Computed values

compound  system  theory  remark  cross section at the 1st of 2 maxima in the O K-edge NEXAFS spectrum [Mb]  O K-edge absorption cross section at the 2nd of 2 peaks [Mb]
non-crystalline InGaZnO4  O atom (neighbours Ga at 1.84 Å (which has 4 O), Zn at 2.04 Å (5 O), In at 2.13 Å (6 O)), quenched, defect-free, sample ID 8, 1 eV broadening applied, energy calibrant: measured ZnO peak  r2SCAN with a full core hole  not checked against measurements; a learned potential made the glass  1.09  0.69